{"formula": "monoclinic ZrO2", "sg": "P21/c", "case": "Si(Zr)–Ca(Zr), charge -2, C1 symmetry, local vibrational mode: the 2nd highest of 3", "xc": "HSE06 at r²SCAN's lattice", "remark": "its lab check passed, but had no case like this", "harmonic wavenumber [cm-1]": 876}